Simulation summary

Compound & Symmetry & Theory & Magnetization M [Bohr magnetons per atom] \\
\hline
Y2Mn12P7 & P-6 & PBE & 0.76 \\
Ta3Co5Si2 & P4/mbm & PBE & 0.07 \\